DFT results

## Sn3Ge12Pb in P3m1, -0.5% uniaxial strain along [11-20]
GGA-PBEsol results
strain energy per atom: 0.119 meV atom⁻¹
uniaxial stress (tension positive): -0.320 GPa